{"formula": "Na5H7Se4O18", "sg": "P-1, No. 2", "case": "(010) plane strained biaxially by +1.2%", "xc": "GGA-PBEsol", "energy difference ΔE with respect to the unstrained lattice [meV per atom]": 0.313, "mean in-plane stress (negative in compression) [GPa]": 0.655}
{"formula": "Ga2In4P5As", "sg": "Pm, No. 6", "case": "(100) plane strained biaxially by +1%", "xc": "PET-OMAD-S (machine-learned potential)", "energy difference ΔE with respect to the unstrained lattice [meV per atom]": 1.279, "mean in-plane stress (negative in compression) [GPa]": 0.857}
{"formula": "Al3TaLaSr3O12", "sg": "Amm2, No. 38", "case": "+0.8% axial strain in the [100] direction", "xc": "MACE-MPA-0 (machine-learned potential)", "energy difference ΔE with respect to the unstrained lattice [meV per atom]": 0.526, "axial stress under uniaxial loading (tensile positive) [GPa]": 1.757}
{"formula": "diindium pentatelluride", "sg": "I4/m, No. 87", "case": "uniaxial ε_[001] = +2.25%, ε⊥ = 0", "xc": "DFT-LDA", "energy difference ΔE with respect to the unstrained lattice [meV per atom]": 2.937, "axial stress under uniaxial loading (tensile positive) [GPa]": 1.252}
{"formula": "In4TeSe2S", "sg": "Fmm2", "case": "-3% biaxial strain in the (001) plane", "xc": "PET-OMat-S (machine-learned potential)", "energy difference ΔE with respect to the unstrained lattice [meV per atom]": 8.834, "mean in-plane stress (negative in compression) [GPa]": -1.636}
{"formula": "Rb4NCl", "sg": "C2/m, No. 12", "case": "(001) plane strained biaxially by -2.4%", "xc": "PET-OMat-S (machine-learned potential)", "remark": "doubtful: it relaxed to a cell whose proportions differ from the given one's by over 8%", "energy difference ΔE with respect to the unstrained lattice [meV per atom]": 1.060, "mean in-plane stress (negative in compression) [GPa]": -0.130}
{"formula": "Zn5Se4Te", "sg": "I-4m2, No. 119", "case": "(100) plane strained biaxially by +1%", "xc": "Stillinger-Weber (force field)", "energy difference ΔE with respect to the unstrained lattice [meV per atom]": 1.894, "mean in-plane stress (negative in compression) [GPa]": 1.255}
{"formula": "hexagonal lutetium(III) oxide", "case": "(0001) plane strained biaxially by -1.5%", "xc": "PET-OMat-S (machine-learned potential)", "energy difference ΔE with respect to the unstrained lattice [meV per atom]": 5.905, "mean in-plane stress (negative in compression) [GPa]": -5.056}
{"formula": "potassium tantalum oxide", "sg": "Pm-3m, No. 221", "case": "-1.5% axial strain in the [111] direction", "xc": "r²SCAN", "energy difference ΔE with respect to the unstrained lattice [meV per atom]": 2.484, "axial stress under uniaxial loading (tensile positive) [GPa]": -4.178}
{"formula": "10H-zinc(II) sulfide", "case": "+3% axial strain in the [11-20] direction", "xc": "GGA-PBEsol", "energy difference ΔE with respect to the unstrained lattice [meV per atom]": 4.597, "axial stress under uniaxial loading (tensile positive) [GPa]": 2.714}
{"formula": "Ge5Si3", "sg": "P3m1, No. 156", "case": "(0001) plane strained biaxially by +1%", "xc": "Tersoff (force field)", "energy difference ΔE with respect to the unstrained lattice [meV per atom]": 2.548, "mean in-plane stress (negative in compression) [GPa]": 1.883}
{"formula": "hafnium dioxide", "sg": "Pca2_1, No. 29", "case": "(001) plane strained biaxially by -1.5%", "xc": "GGA-PBE", "energy difference ΔE with respect to the unstrained lattice [meV per atom]": 7.202, "mean in-plane stress (negative in compression) [GPa]": -6.962}
{"formula": "PtPd2NiSi4 (platinum palladium nickel silicide)", "sg": "P4mm, No. 99", "case": "-3.6% (001) biaxial strain, out-of-plane dimension fixed", "xc": "MACE-MPA-0 (machine-learned potential)", "energy difference ΔE with respect to the unstrained lattice [meV per atom]": 44.71, "mean in-plane stress (negative in compression) [GPa]": -16.22}
{"formula": "ScAlN2", "sg": "I41/amd", "case": "+1.6% biaxial strain in the (001) plane", "xc": "GGA-PBEsol", "energy difference ΔE with respect to the unstrained lattice [meV per atom]": 5.677, "mean in-plane stress (negative in compression) [GPa]": 6.016}
{"formula": "ScInO3 (scandium indium oxide)", "sg": "R-3, No. 148", "case": "(0001) plane strained biaxially by +1%", "xc": "GGA-PBEsol", "energy difference ΔE with respect to the unstrained lattice [meV per atom]": 2.459, "mean in-plane stress (negative in compression) [GPa]": 3.247}
{"formula": "rutile SnO2", "sg": "P42/mnm", "case": "+1.2% biaxial strain in the (110) plane", "xc": "GGA-PBE", "remark": "doubtful: it includes the strain energy of another functional's geometry", "energy difference ΔE with respect to the unstrained lattice [meV per atom]": -3.616}